| Formula | Symmetry | Functional | Remark | LiSnNO–LiGeNO mixing energy (Pca21 endmembers as reference) [meV per atom] |
|---|---|---|---|---|
| Li₄Sn₃GeN₄O₄ | P1 | PBE+D3 | doubtful: it includes the strain energy of another functional's geometry | 5.116 |